Relaxed structures from a DFT study of anatase TiO2 with 1 Dy for Ti and 1 Ta for Ti in 16 formula units; lowest arrangement found, stress-free

They can include metastable forms, forms that only their symmetry keeps from distorting, and reference structures, such as a clean host or a free molecule. Many lattices were held, and may come from another functional. Learned potentials proposed many of the starting structures, and made any amorphous part.

A crystal, started in the anatase structure (DyTaTi14O32), loosely relaxed in PBEsol with the lattice free:
{"group": "C2", "cell": {"a": 10.757, "b": 10.756, "c": 9.738, "beta": 90.26}, "sites": [["Dy", "2b", 0, 0.7609, 0.5], ["O", "4c", 0, 0.7603, 0.7316], ["O", "4c", 0.0003, 0.2599, 0.7071], ["O", "4c", 0.0007, 0.0115, 0.2028], ["O", "4c", 0.0013, 0.5082, 0.7977], ["O", "4c", 0.1241, 0.3832, 0.9575], ["O", "4c", 0.1244, 0.1347, 0.0429], ["O", "4c", 0.1254, 0.3856, 0.5458], ["O", "4c", 0.1257, 0.1344, 0.4549], ["O", "4c", 0.1263, 0.633, 0.0355], ["O", "4c", 0.1272, 0.8865, 0.9639], ["O", "4c", 0.1325, 0.6249, 0.4369], ["O", "4c", 0.1362, 0.8935, 0.5611], ["O", "4c", 0.2475, 0.2598, 0.2028], ["O", "4c", 0.2491, 0.2618, 0.7978], ["O", "4c", 0.2495, 0.511, 0.7042], ["O", "4c", 0.2497, 0.012, 0.7265], ["Ta", "2b", 0, 0.26, 0.5], ["Ti", "2a", 0, 0.0068, 0], ["Ti", "2a", 0, 0.5079, 0], ["Ti", "4c", 0.1184, 0.6412, 0.2388], ["Ti", "4c", 0.1271, 0.1327, 0.2424], ["Ti", "4c", 0.1279, 0.3877, 0.7575], ["Ti", "4c", 0.133, 0.8928, 0.7602], ["Ti", "4c", 0.2493, 0.5107, 0.4931], ["Ti", "4c", 0.2494, 0.7577, 0.9999]]}

A crystal, started in the anatase structure (1 Dy, 32 O, 1 Ta and 14 Ti atoms), loosely relaxed in PBEsol with the lattice free:
48
Lattice="7.6029 0.0003 -0.0138 0.0002 7.6025 -0.0047 -0.0166 -0.0066 9.7531" pbc="T T T"
Ti 7.591 3.802 0.005
O 3.79 1.889 0.206
O 3.803 5.712 0.175
O 7.589 5.709 0.415
O 0.002 1.908 0.461
O 3.78 3.941 1.847
O 3.781 7.442 1.827
O 7.593 0.002 1.984
O 7.596 3.818 1.966
Ti 3.789 5.72 2.45
Ti 7.592 5.715 2.415
Ti 0.001 1.899 2.476
Dy 3.798 1.873 2.47
O 1.877 5.706 2.875
O 5.698 5.705 2.864
O 5.847 1.938 3.021
O 1.751 1.934 3.052
O 3.789 5.709 4.405
O 7.59 5.718 4.423
O 0.003 1.868 4.67
O 3.787 1.892 4.697
Ti 1.878 5.728 4.868
Ti 5.707 5.728 4.857
Ti 1.976 1.887 4.98
Ti 5.826 1.884 4.956
O 1.862 3.83 5.317
O 5.717 3.826 5.303
O 1.887 7.578 5.325
O 5.692 7.582 5.309
O 5.717 1.902 6.935
O 1.854 5.711 6.88
O 5.687 5.712 6.866
O 1.847 1.903 6.952
Ti 1.802 3.829 7.226
Ti 5.718 3.827 7.211
Ti 1.839 0.002 7.316
Ti 5.677 0.006 7.303
O 3.774 3.825 7.623
O 7.57 3.835 7.701
O 3.774 7.583 7.667
O 7.572 7.581 7.724
O 1.855 -0.003 9.293
O 5.693 0.009 9.285
O 1.836 3.802 9.273
O 5.713 3.789 9.268
Ta 3.775 3.79 9.61
Ti 3.775 7.553 9.619
Ti 7.575 0.001 9.736

A crystal, started in the anatase structure (DyTaTi14O32), loosely relaxed in PBEsol with the lattice free:
{"group": "C2", "cell": {"a": 10.763, "b": 10.758, "c": 9.742, "beta": 90.31}, "sites": [["Dy", "2b", 0, 0.9984, 0.5], ["O", "4c", 0.0001, 0.7463, 0.2059], ["O", "4c", 0.0011, 0.9985, 0.731], ["O", "4c", 0.0012, 0.498, 0.7047], ["O", "4c", 0.0021, 0.2505, 0.7975], ["O", "4c", 0.1238, 0.3764, 0.9571], ["O", "4c", 0.124, 0.3729, 0.5445], ["O", "4c", 0.1248, 0.6232, 0.0444], ["O", "4c", 0.1254, 0.6219, 0.456], ["O", "4c", 0.1265, 0.1255, 0.0357], ["O", "4c", 0.1279, 0.8737, 0.9617], ["O", "4c", 0.1333, 0.1327, 0.4362], ["O", "4c", 0.1364, 0.8644, 0.5589], ["O", "4c", 0.246, 0.4992, 0.205], ["O", "4c", 0.2486, 0.2471, 0.2704], ["O", "4c", 0.2494, 0.2475, 0.7015], ["O", "4c", 0.2494, 0.4963, 0.7982], ["Ta", "2a", 0, 0.7501, 0], ["Ti", "2a", 0, 0.2545, 0], ["Ti", "2b", 0, 0.4948, 0.5], ["Ti", "4c", 0.1171, 0.1168, 0.2378], ["Ti", "4c", 0.1256, 0.3722, 0.7511], ["Ti", "4c", 0.1258, 0.6207, 0.2572], ["Ti", "4c", 0.1377, 0.8668, 0.7537], ["Ti", "4c", 0.2474, 0.2473, 0.4965], ["Ti", "4c", 0.249, 0.5022, 0.9984]]}

A crystal, started in the anatase structure (1 Dy, 32 O, 1 Ta and 14 Ti atoms), loosely relaxed in PBEsol with the lattice free:
48
Lattice="7.607 -0.0012 -0.0141 -0.001 7.6077 -0.0154 -0.0174 -0.0188 9.7437" pbc="T T T"
Ti 0.034 3.806 0.022
Dy 3.797 7.581 0.015
Ti 3.801 3.805 0.05
O 0.015 5.675 0.449
O 0.019 1.88 0.451
O 3.814 2.03 0.594
O 3.827 5.542 0.637
O 0.014 3.785 2.012
O 0.004 7.579 1.977
O 3.796 3.794 2.256
O 3.808 7.584 2.261
Ti 0.042 1.88 2.388
Ti 3.772 2.017 2.492
Ti 0.021 5.689 2.459
Ti 3.809 5.784 2.569
O 1.881 1.883 2.897
O 5.737 1.892 2.88
O 1.885 5.682 2.915
O 5.742 5.675 2.913
O 0.027 1.874 4.466
O 3.803 1.883 4.518
O 0.012 5.637 4.472
O 3.818 5.647 4.537
Ti 1.906 1.843 4.913
Ta 5.731 1.855 4.883
Ti 1.919 5.628 4.891
Ti 5.751 5.631 4.859
O 5.745 7.547 5.245
O 1.874 7.567 5.239
O 1.9 3.754 5.315
O 5.739 3.767 5.31
O 1.898 1.88 6.867
O 5.693 1.883 6.887
O 1.881 5.64 6.867
O 5.71 5.626 6.87
Ti 1.772 7.56 7.216
Ti 1.89 3.769 7.318
Ti 5.611 7.516 7.265
Ti 5.694 3.787 7.388
O 3.802 7.555 7.502
O 7.589 7.579 7.526
O 0 3.756 7.77
O 3.793 3.778 7.796
O 1.747 7.548 9.156
O 5.828 7.536 9.151
O 1.892 3.771 9.332
O 5.708 3.772 9.323
Ti -0.003 7.553 9.71

A crystal, started in the anatase structure (1 Dy, 32 O, 1 Ta and 14 Ti atoms), relaxed in PBEsol with the lattice free:
48
Lattice="7.6045 -0.0012 -0.0282 -0.0014 7.6041 0.0085 -0.0347 0.0102 9.7399" pbc="T T T"
O 0.03 1.905 0.166
O 0.092 5.709 0.242
O 3.827 1.901 0.436
O 3.787 5.702 0.406
O 7.492 3.936 1.791
O 7.496 7.482 1.781
O 3.775 3.801 1.972
O 3.773 7.602 1.973
Ti 0.02 5.711 2.291
Ti 3.748 5.705 2.341
Dy 7.588 1.907 2.403
Ti 3.789 1.902 2.46
O 1.874 5.704 2.828
O 5.664 5.707 2.825
O 2.031 1.893 3.014
O 5.543 1.891 3.037
O -0.012 5.712 4.389
O 3.763 5.702 4.4
O 3.795 1.911 4.652
O 7.577 1.903 4.657
Ta 5.686 5.704 4.836
Ti 1.877 5.704 4.875
Ti 2.017 1.902 4.953
Ti 5.784 1.901 4.95
O 1.878 3.828 5.307
O 5.683 3.817 5.315
O 1.884 7.58 5.311
O 5.676 7.591 5.319
O 1.892 1.902 6.931
O 5.651 1.901 6.947
O 1.885 5.702 6.856
O 5.633 5.702 6.871
Ti 1.852 3.795 7.281
Ti 5.628 3.779 7.35
Ti 1.85 7.588 7.285
Ti 5.625 7.609 7.354
O 7.569 3.85 7.635
O 7.568 7.569 7.636
O 3.757 3.816 7.713
O 3.757 7.588 7.714
O 1.895 0.023 9.268
O 1.892 3.798 9.276
O 5.65 3.83 9.267
O 5.647 7.598 9.269
Ti -0.015 0.089 9.623
Ti -0.015 3.888 9.631
Ti 3.749 0.032 9.714
Ti 3.749 3.794 9.719

A crystal, started in the anatase structure (1 Dy, 32 O, 1 Ta and 14 Ti atoms), relaxed in r2SCAN+rVV10 with the lattice free:
48
Lattice="7.6123 -0.0007 -0.0259 -0.0008 7.6151 0.0087 -0.032 0.0105 9.7177" pbc="T T T"
O 0.015 1.908 0.155
O 0.068 5.718 0.236
O 3.825 1.905 0.432
O 3.785 5.711 0.402
O 7.527 3.943 1.794
O 7.532 7.495 1.786
O 3.786 3.809 1.973
O 3.784 7.613 1.975
Ti 0.019 5.721 2.285
Ti 3.752 5.713 2.338
Dy 7.601 1.912 2.402
Ti 3.798 1.905 2.458
O 1.881 5.714 2.82
O 5.676 5.716 2.816
O 2.04 1.899 3.005
O 5.553 1.897 3.027
O -0.009 5.719 4.387
O 3.774 5.71 4.397
O 3.802 1.912 4.649
O 7.587 1.905 4.661
Ta 5.697 5.712 4.826
Ti 2.021 1.904 4.944
Ti 5.79 1.903 4.942
Ti 1.883 5.712 4.863
O 1.885 3.834 5.29
O 5.69 3.824 5.298
O 1.891 7.591 5.295
O 5.683 7.601 5.302
O 1.889 5.711 6.845
O 1.895 1.905 6.92
O 5.659 1.904 6.937
O 5.639 5.711 6.86
Ti 1.854 3.801 7.265
Ti 5.633 3.784 7.333
Ti 1.852 7.598 7.269
Ti 5.631 7.619 7.338
O 7.576 3.858 7.614
O 7.576 7.58 7.615
O 3.762 3.821 7.692
O 3.762 7.601 7.693
O 1.895 0.022 9.251
O 1.892 3.807 9.259
O 5.655 3.838 9.251
O 5.652 7.608 9.253
Ti -0.016 0.087 9.601
Ti -0.016 3.891 9.609
Ti 3.752 0.034 9.694
Ti 3.752 3.801 9.699

A crystal, started in the anatase structure (1 Dy, 32 O, 1 Ta and 14 Ti atoms), relaxed in LDA with the lattice free:
48
Lattice="7.5466 -0.0006 -0.0312 -0.0008 7.5363 0.0027 -0.0387 0.0028 9.6609" pbc="T T T"
O 0.054 1.885 0.162
O 0.141 5.653 0.244
O 3.814 1.884 0.428
O 3.763 5.651 0.393
O 7.375 3.893 1.763
O 7.377 7.411 1.762
O 3.739 3.765 1.956
O 3.739 7.536 1.955
Ti 0.017 5.653 2.258
Ti 3.718 5.653 2.315
Ti 3.76 1.884 2.448
Dy 7.53 1.884 2.377
O 1.852 5.651 2.793
O 5.612 5.652 2.789
O 2.01 1.87 2.988
O 5.506 1.87 3.009
O -0.014 5.66 4.344
O 3.725 5.654 4.355
O 3.764 1.899 4.597
O 7.524 1.89 4.619
Ti 1.855 5.655 4.825
Ta 5.638 5.655 4.784
Ti 1.975 1.887 4.912
Ti 5.722 1.887 4.904
O 1.86 3.796 5.258
O 5.634 3.781 5.267
O 1.865 7.515 5.26
O 5.628 7.529 5.269
O 1.873 5.654 6.797
O 5.59 5.654 6.812
O 1.879 1.886 6.875
O 5.607 1.886 6.891
Ti 1.846 3.776 7.223
Ti 1.846 7.532 7.225
Ti 5.592 0.014 7.284
Ti 5.592 3.757 7.285
O 3.73 3.786 7.644
O 7.51 3.816 7.565
O 3.73 7.521 7.645
O 7.51 7.494 7.565
O 1.881 0.022 9.197
O 1.88 3.751 9.198
O 5.609 3.794 9.189
O 5.609 7.515 9.191
Ti -0.015 0.011 9.548
Ti -0.015 3.774 9.55
Ti 3.724 0.024 9.636
Ti 3.723 3.749 9.636
